[r2SCAN+rVV10] titanium trisulphide (TiS3) (P2_1/m, no. 11): closest S–S contact distance = 2.04 Å, minimum Ti–S interatomic distance = 2.46 Å